Simulation summary

Crystal; System; Method; Remark; ΔG°(25 °C) [kJ/mol]
aqueous conversion of [NbO(C10H13N2O8)(H2O)] (pentagonal bipyramidal, singlet, ligand bound by 2 amine N and 3 carboxyl O, protonated at carboxyl O) to [Nb(C10H12N2O8)(OH)] (pentagonal bipyramidal, singlet, ligand bound by 2 amine N and 4 carboxyl O); "balanced by liquid water; ligand, in any protonation state: ethylenediaminetetraacetate"; ωB97M-V/SMD//B3LYP-D4 with 12 explicit outer waters and a learned potential's vibrations; "not checked against measurements; unsure by about 10 kJ/mol"; 20.0
aqueous conversion of [Ge(H3SiO4)2(OH)3(H2O)]⁻ (octahedral, singlet, ligand bound by 2 O, protonated at O ×6) to [Ge(H3SiO4)2(OH)3]⁻ (trigonal bipyramidal, singlet, ligand bound by 2 O, protonated at O ×6); "balanced by liquid water; ligand, in any protonation state: silicate"; ωB97M-V/SMD//B3LYP-D4 with 12 explicit outer waters and a learned potential's vibrations; "not checked against measurements; unsure by about 10 kJ/mol"; 8.0